Computed values

* Pd5SnSi (space group P4/mmm, No. 123), Al at the Si position (Al(Si)), 1 out of 4: PBEsol density of states within about 0.4 eV of the Fermi level 0.235 states/eV per atom
* Sr2Ga3 (space group Cmcm, No. 63): r2SCAN+SOC formation energy -0.6 eV per atom